gas-phase dissociative ionization e⁻ + InMe → In + CH3⁺ + 2 e⁻; B2GP-PLYP-D3(BJ)//ωB97X-D3(BJ) (remark: not checked against measurements); thermochemical threshold E_th(0 K) 11.95 eV
gas-phase DEA reaction MoO2Br2 + e⁻ → MoOBr2 + O⁻; r2SCAN-D4//ωB97X-D3(BJ) (remark: not checked against measurements); thermochemical threshold E_th(0 K) 4.89 eV
gas-phase dissociative ionization e⁻ + WOCl4(OMe2) → WCl4(OMe2)⁺ + O + 2 e⁻; r2SCAN-D4//ωB97X-D3(BJ) (remark: not checked against measurements); thermochemical threshold E_th(0 K) 13.51 eV
gas-phase ion-pair formation e⁻ + Ru(CO)(PMe3) → Ru(PMe3)⁻ + CO⁺ + e⁻; ωB97M-V//ωB97X-D3(BJ) (remark: not checked against measurements; a ground state's spin is unsure; spin-contaminated); thermochemical threshold E_th(0 K) 15.84 eV
GeCl + Br⁺ + 2e⁻ channel in the electron ionization of gas-phase GeClBr; PBE0-D3(BJ)//ωB97X-D3(BJ) (remark: not checked against measurements); thermochemical threshold E_th(0 K) 15.25 eV
SnH(CF3) + H⁺ + 2e⁻ channel in the electron ionization of gas-phase SnH2(CF3); r2SCAN-D4//ωB97X-D3(BJ) (remark: not checked against measurements); thermochemical threshold E_th(0 K) 15.62 eV
gas-phase dissociative electron attachment e⁻ + FeCpCl(CO) → FeCl(CO)⁻ + Cp; PBE0-D3(BJ)//ωB97X-D3(BJ) (remark: not checked against measurements; a ground state's spin is unsure); thermochemical threshold E_th(0 K) 1.01 eV
reaction GaHCl2(g) + e⁻ → GaCl2⁻(g) + H(g); r2SCAN-D4//ωB97X-D3(BJ) (remark: not checked against measurements); thermochemical threshold E_th(0 K) 0.23 eV
Ni(NH2) + I⁺ + 2e⁻ channel in the electron ionization of gas-phase NiI(NH2); B2GP-PLYP-D3(BJ)//ωB97X-D3(BJ) (remark: not checked against measurements; includes a large, rough spin-orbit shift; spin-contaminated; an electronic state is unsure); thermochemical threshold E_th(0 K) 13.73 eV
gas-phase dissociative ionization e⁻ + TaCl4(dmp) → TaCl4⁺ + dmp + 2 e⁻, dmp: 3-dimethylaminopropyl; ωB97M-V//ωB97X-D3(BJ) (remark: not checked against measurements); thermochemical threshold E_th(0 K) 10.46 eV
fragmentation of an isolated CH2FCH2F molecule into CH2F⁻ and CH2F upon electron attachment, parent molecule: 1,2-difluoroethane; CCSD(T)//ωB97X-D3(BJ) (remark: not checked against measurements); thermochemical threshold E_th(0 K) 3.73 eV
gas-phase ion-pair formation e⁻ + AlH2(SiMe3) → AlH2⁻ + SiMe3⁺ + e⁻; ωB97M-V//ωB97X-D3(BJ) (remark: not checked against measurements); thermochemical threshold E_th(0 K) 7.92 eV
the gas-phase dissociative electron attachment e⁻ + GaH(OMe) → Ga(OMe) + H⁻; B2GP-PLYP-D3(BJ)//ωB97X-D3(BJ) (remark: not checked against measurements); thermochemical threshold E_th(0 K) 0.47 eV
the gas-phase dissociative electron attachment e⁻ + TaH4 → TaH3⁻ + H; B2GP-PLYP-D3(BJ)//ωB97X-D3(BJ) (remark: not checked against measurements); thermochemical threshold E_th(0 K) 2.21 eV
ion-pair dissociation of gaseous Ba(OH) into Ba⁺ and OH⁻ by electron impact; B2GP-PLYP-D3(BJ)//ωB97X-D3(BJ) (remark: not checked against measurements); thermochemical threshold E_th(0 K) 7.86 eV
reaction SnF4(AsH3)(g) + e⁻ → SnF4⁺(g) + AsH3(g) + 2e⁻; PBE0-D3(BJ)//ωB97X-D3(BJ) (remark: not checked against measurements); thermochemical threshold E_th(0 K) 14.31 eV
SbH2⁺ formation from gas-phase SbH3 (e⁻ + SbH3 → SbH2⁺ + H + 2e⁻); ωB97M-V//ωB97X-D3(BJ) (remark: not checked against measurements); thermochemical threshold E_th(0 K) 11.41 eV
gas-phase dissociative electron attachment e⁻ + AlBr3(PMe3) → AlBr3⁻ + PMe3; r2SCAN-D4//ωB97X-D3(BJ) (remark: not checked against measurements); thermochemical threshold E_th(0 K) -0.01 eV
the gas-phase dissociative ionization e⁻ + GeF2Cl2 → GeFCl2⁺ + F + 2 e⁻; CCSD(T)//ωB97X-D3(BJ) (remark: not checked against measurements); thermochemical threshold E_th(0 K) 14.13 eV
gas-phase dissociative ionization e⁻ + Me2NNH2 → CH3N(CH2)NH2 + H⁺ + 2 e⁻, parent molecule: 1,1-dimethylhydrazine; r2SCAN-D4//ωB97X-D3(BJ); thermochemical threshold E_th(0 K) 17.34 eV
the gas-phase dissociative ionization e⁻ + V(O)H3 → V(O)H2 + H⁺ + 2 e⁻; ωB97M-V//ωB97X-D3(BJ) (remark: not checked against measurements; unsure, as CCSD(T) disagrees); thermochemical threshold E_th(0 K) 15.48 eV
PFBr + Br⁺ + 2e⁻ channel in the electron ionization of gas-phase PFBr2; CCSD(T)//ωB97X-D3(BJ) (remark: not checked against measurements); thermochemical threshold E_th(0 K) 14.39 eV
the gas-phase dissociative ionization e⁻ + GaMe(NEt2) → Ga(NEt2)⁺ + CH3 + 2 e⁻; ωB97M-V//ωB97X-D3(BJ) (remark: not checked against measurements); thermochemical threshold E_th(0 K) 8.25 eV
gas-phase dipolar dissociation e⁻ + InBr3(C2H4) → InBr3⁻ + C2H4⁺ + e⁻; B2GP-PLYP-D3(BJ)//ωB97X-D3(BJ) (remark: not checked against measurements); thermochemical threshold E_th(0 K) 8.40 eV
gas-phase ion-pair formation e⁻ + AlMe(NHtBu) → AlMe⁺ + NHtBu⁻ + e⁻; PBE0-D3(BJ)//ωB97X-D3(BJ) (remark: not checked against measurements); thermochemical threshold E_th(0 K) 9.79 eV
the gas-phase dissociative electron attachment e⁻ + Au(PH3) → Au⁻ + PH3; PBE0-D3(BJ)//ωB97X-D3(BJ) (remark: not checked against measurements); thermochemical threshold E_th(0 K) -1.13 eV
gas-phase dissociative ionization e⁻ + Si(iPr)Cl2 → SiCl2⁺ + iPr + 2 e⁻; PBE0-D3(BJ)//ωB97X-D3(BJ) (remark: not checked against measurements); thermochemical threshold E_th(0 K) 11.30 eV
the gas-phase ion-pair formation e⁻ + LaO → La⁺ + O⁻ + e⁻; B2GP-PLYP-D3(BJ)//ωB97X-D3(BJ) (remark: not checked against measurements; an atom's spin-orbit lowering may be too small); thermochemical threshold E_th(0 K) 12.06 eV
gas-phase dissociative electron attachment e⁻ + GeMeI → GeMe⁻ + I; PBE0-D3(BJ)//ωB97X-D3(BJ) (remark: not checked against measurements); thermochemical threshold E_th(0 K) 2.10 eV
the gas-phase dissociative electron attachment e⁻ + GeClI → GeCl + I⁻; B2GP-PLYP-D3(BJ)//ωB97X-D3(BJ) (remark: not checked against measurements); thermochemical threshold E_th(0 K) -0.12 eV
gas-phase dissociative electron attachment e⁻ + CuH(dmap) → CuH⁻ + dmap, dmap: 1-dimethylamino-2-propoxo; r2SCAN-D4//ωB97X-D3(BJ) (remark: not checked against measurements); thermochemical threshold E_th(0 K) 2.20 eV
gas-phase dissociative electron attachment e⁻ + PtMe2(cod) → PtMe(cod)⁻ (rearranged) + CH3, cod: 1,5-cyclooctadiene; B2GP-PLYP-D3(BJ)//ωB97X-D3(BJ) (remark: not checked against measurements); thermochemical threshold E_th(0 K) 1.75 eV